DFT-r2SCAN gives a neutral Bi vacancy (site 2 of 5) in Bi10Te3 (R-3m) (52-atom cell, Bi-rich) (remark: doubtful: it includes the strain energy of another functional's geometry) a formation energy E_f of 1.52 eV.